Si DB backed by three C atoms near the interface of SiO2 with the polar faces of 4H-SiC, interface model 2, 0.8 Å into the 4H-SiC from interface 1, the Si face, (0001), of 4H-SiC against SiO2, Fermi level at the VBM of 4H-SiC, against H2 molecules / r²SCAN (remark: one site in one model; not checked against measurements) / defect formation energy at charge +1, measured from the H-passivated configuration of the site 0.17 eV / defect formation energy at charge 0, measured from the H-passivated configuration of the site 1.44 eV / defect formation energy at charge -1, measured from the H-passivated configuration of the site 3.96 eV
O dangling bond (backed by one Si) near the interface of SiO2 on Si(111), depth 4.2 Å in a-SiO2 from interface 1, Fermi level at the Si valence-band maximum, referenced to H2 molecules / r²SCAN (remark: one site in one model; not checked against measurements) / defect formation energy at charge -1, measured from the H-passivated configuration of the site 2.38 eV